{"compound": "Cu₂LiCsI₆", "space_group": "I4̄m2, No. 119", "system": "at 1.5 GPa", "method": "DFT-r2SCAN", "remark": "doubtful: the gap is so narrow that the bands may be crossed or inverted", "computed band gap E_g [eV]": 0.13}
{"compound": "Cu₂SiP₂", "space_group": "Pmmm, No. 47", "system": "at 10 GPa", "method": "DFT-r2SCAN", "computed band gap E_g [eV]": 0.00}
{"compound": "V6SnSb", "space_group": "Pm-3", "system": "-1% biaxial strain in the (110) plane", "method": "DFT-PBE", "computed band gap E_g [eV]": 0.00}
{"compound": "Ca₃GeS", "space_group": "Pnma, No. 62", "method": "DFT-HSE06", "computed band gap E_g [eV]": 1.13}
{"compound": "MnS", "space_group": "R3̄m, No. 166", "system": "-3.6% biaxial strain in the (0001) plane", "method": "PBE+U", "computed band gap E_g [eV]": 1.63}
{"compound": "4H-ZnS", "space_group": "P6₃mc, No. 186", "system": "-0.75% biaxial strain in the (0001) plane", "method": "DFT-HSE06", "computed band gap E_g [eV]": 3.22, "experimental value": "unstrained ZnS (4H, P63mc): band gap 3.85 eV"}
{"compound": "Cu₃Si₄O₁₂", "space_group": "Im3̄, No. 204", "method": "WC", "computed band gap E_g [eV]": 0.00}
{"compound": "TaNbO5", "space_group": "P21/m", "system": "-3% biaxial strain in the (001) plane", "method": "DFT-PBE", "computed band gap E_g [eV]": 1.63}
{"compound": "W₃Ta₃C₅", "space_group": "Cm, No. 8", "system": "on the lattice of Hf3W3C5", "method": "DFT-PBE", "computed band gap E_g [eV]": 0.00}
{"compound": "ZrSnS4", "space_group": "P2/m", "system": "-1% uniaxial strain along [001]", "method": "PBE+D3(BJ)", "computed band gap E_g [eV]": 0.00}
{"compound": "SnMg₂GeO₆", "space_group": "R3, No. 146", "system": "-2% biaxial strain in the (11-20) plane", "method": "HSE06@PBE", "computed band gap E_g [eV]": 4.06}
{"compound": "ZnCdTe₂", "space_group": "P3m1, No. 156", "system": "-1% uniaxial strain along [11-20]", "method": "HSE06@PBE", "computed band gap E_g [eV]": 1.32}
{"compound": "alpha-SnSe", "space_group": "Pnma", "system": "-1.6% biaxial strain in the (100) plane", "method": "DFT (LDA)", "computed band gap E_g [eV]": 0.17, "experimental value": "unstrained SnSe (orthorhombic, Pnma): band gap 0.9 eV"}
{"compound": "Al₄P₃As", "space_group": "I4̄2m, No. 121", "system": "+1% biaxial strain in the (001) plane, other dimensions held", "method": "DFT (LDA)", "computed band gap E_g [eV]": 1.37}
{"compound": "Ga3PAs2", "space_group": "I-4m2", "method": "DFT-r2SCAN", "computed band gap E_g [eV]": 1.36}
{"compound": "CeIrSi3", "space_group": "I4mm", "method": "DFT-PBEsol", "computed band gap E_g [eV]": 0.00, "experimental value": "band gap 0 eV (a metal, no gap)"}
{"compound": "Na₂FBr", "space_group": "Pmmn, No. 59", "system": "-2.4% biaxial strain in the (100) plane", "method": "PBE0", "computed band gap E_g [eV]": 5.50}
{"compound": "ZrHf₂GeO₈", "space_group": "Cmmm, No. 65", "method": "DFT-PBEsol", "computed band gap E_g [eV]": 2.42}
{"compound": "BiFeSrPbO₆", "space_group": "F4̄3m, No. 216", "system": "at 6 GPa", "method": "DFT-PBEsol", "remark": "not the ground state", "computed band gap E_g [eV]": 0.00}
{"compound": "Be₃CS", "space_group": "P3m1, No. 156", "system": "-1.2% biaxial strain in the (0001) plane", "method": "HSE06@PBE", "computed band gap E_g [eV]": 2.20}
{"compound": "WMo2VS8", "space_group": "Pmm2", "system": "-2.25% biaxial strain in the (100) plane", "method": "GFN1-xTB (tight binding)", "computed band gap E_g [eV]": 0.00}
{"compound": "Sn4AsF4Cl", "space_group": "Cm", "system": "+3% biaxial strain in the (010) plane, other dimensions held", "method": "HSE06@PBE", "computed band gap E_g [eV]": 1.14}
{"compound": "Hg₂LaMg", "space_group": "Fm3̄m, No. 225", "system": "+2% uniaxial strain along [110], other dimensions held", "method": "DFT-PBE", "computed band gap E_g [eV]": 0.00}
{"compound": "BaSiCO", "space_group": "P3m1, No. 156", "method": "DFT-PBEsol", "computed band gap E_g [eV]": 0.00}
{"compound": "BSb", "system": "ultrathin sheet", "method": "DFT-PBE", "computed band gap E_g [eV]": 0.32}
{"compound": "CuNiLa₂Sb₄", "space_group": "P4̄m2, No. 115", "method": "DFT-PBEsol", "computed band gap E_g [eV]": 0.00}
{"compound": "In₂PSb", "space_group": "P3m1, No. 156", "system": "+1% uniaxial strain along [0001]", "method": "B3LYP", "remark": "doubtful: the k-mesh, or the interpolation on it, may be too coarse", "computed band gap E_g [eV]": 0.53}
{"compound": "In₂Hf₃Sr₃C₂", "space_group": "P4̄m2, No. 115", "method": "rSCAN", "computed band gap E_g [eV]": 0.00}
{"compound": "Bi₃SbS₆", "system": "ultrathin sheet", "method": "HSE06@PBE", "computed band gap E_g [eV]": 1.44}
{"compound": "SnSiGe₂", "space_group": "Pm, No. 6", "system": "+1.5% biaxial strain in the (100) plane", "method": "PW91", "computed band gap E_g [eV]": 0.00}
{"compound": "Ta₂CaSrO₆", "space_group": "I4̄2m, No. 121", "method": "DFT-PBEsol", "computed band gap E_g [eV]": 0.00}
{"compound": "TaVO5", "space_group": "Pmn21", "system": "on the lattice of TaNbO5", "method": "DFT-r2SCAN", "computed band gap E_g [eV]": 1.87}